Computed values

We ran HSE06 on iron substituting for hafnium (Fe_Hf) in monoclinic hafnia (net magnetization 5 μB (q = +1), 4 μB (q = 0)) (remark: the spin is unsure; from an extrapolated curve; such values missed their lab check) and found that its E(q = +1, R_eq of q = 0) − E(q = +1, R_eq of q = +1) is 1.05 eV and its Huang-Rhys parameter for charge state +1, from the relaxed geometry of charge state 0 is 32.

We ran DD-r2SCAN on the hydrogen–oxygen complex (H_i–O_i) in β-silicon nitride (spin-polarized, total moment 1 μB at charge state 0 and 0 μB at charge state -1, not the lowest-energy structure but a metastable one at charge state -1) (remark: one charge is never the lowest (negative U); such values missed their lab check) and found that its E(q = 0, R_eq of q = -1) − E(q = 0, R_eq of q = 0) is 1.33 eV, its Huang-Rhys parameter for charge state 0, from the relaxed geometry of charge state -1 is 26, its effective phonon energy at charge 0, 0/-1 configuration coordinate is 46 meV, its E(q = -1, R_eq of q = 0) − E(q = -1, R_eq of q = -1) is 1.63 eV, its Huang-Rhys parameter for charge state -1, from the relaxed geometry of charge state 0 is 25 and its effective phonon energy at charge -1, 0/-1 configuration coordinate is 62 meV.

We ran r²SCAN on Re on Si's site in alpha-quartz SiO2 [P3221] (net spin 1 μB at charge +2 and 2 μB at charge +1) (remark: such values missed their lab check) and found that its E(q = +2, R_eq of q = +1) − E(q = +2, R_eq of q = +2) is 1.19 eV, its Huang-Rhys parameter for charge state +2, from the relaxed geometry of charge state +1 is 27, its effective phonon energy at charge +2, +2/+1 configuration coordinate is 35 meV, its E(q = +1, R_eq of q = +2) − E(q = +1, R_eq of q = +1) is 1.22 eV, its Huang-Rhys parameter for charge state +1, from the relaxed geometry of charge state +2 is 26 and its effective phonon energy at charge +1, +2/+1 configuration coordinate is 38 meV.

When rhenium substituting for silicon (Re_Si) in 4H-silicon carbide [P6_3mc] (k configuration on the Si sublattice, M(q = +2) = 1 μ_B, M(q = +1) = 2 μ_B) is calculated with DD-r2SCAN (remark: such values missed their lab check), the E(q = +2, R_eq of q = +1) − E(q = +2, R_eq of q = +2) is 0.33 eV, the Huang-Rhys parameter for charge state +2, from the relaxed geometry of charge state +1 is 3.8, the effective phonon energy at charge +2, +2/+1 configuration coordinate is 79 meV, the E(q = +1, R_eq of q = +2) − E(q = +1, R_eq of q = +1) is 0.34 eV, the Huang-Rhys parameter for charge state +1, from the relaxed geometry of charge state +2 is 3.9 and the effective phonon energy at charge +1, +2/+1 configuration coordinate is 79 meV.